First-principles data

Crystal, Space group, Theory, Real permittivity ε′ at 633 nm, Imaginary part of the dielectric function at 633 nm
NiNb₅, Cmmm, r2SCAN, -19, 34